compound & space group & case & method & remark & result \\
\hline
MgNi4Zn & #216 & In_Zn, 1-in-4 replacement & SCAN & doubtful: it includes the strain energy of another functional's geometry & ΔE_sub -0.19 eV \\
CsClF2 & C2/m & Se substituting for Cl, 1 in 8 & DFT-PBEsol & - & total spin moment m_s of the cell 1 Bohr magnetons; highest spin moment of any atom 0.334 Bohr magnetons \\